* monoclinic ThCaRb2Se4 (P2/m): r2SCAN+rVV10 enthalpy of formation -1.95 eV per atom